We ran r2SCAN+rVV10//rev-vdW-DF2 on the reaction Mo(CH2CHCH2)4* + H* → Mo(CH2CHCH2)3* + CH3CHCH2* on Mo(110) (remark: the same calculation in rev-vdW-DF2 missed its lab check; a lower path, on which other bonds change too, may exist; only an estimate, as no saddle converged; further bonds break past the saddle) and found that its Ea relative to separately adsorbed reactants is 1.67 eV.
When the surface reaction cyclo[C(CH2CH3)CH(O)CHCHCHCH](ads) → cyclo[C(CH2CH2)CH(O)CHCHCHCH](ads) + H(ads) on Ru(10-15) is calculated with RPBE//rev-vdW-DF2, the ETS − EIS, with the adsorbed reactant as initial state is 0.63 eV.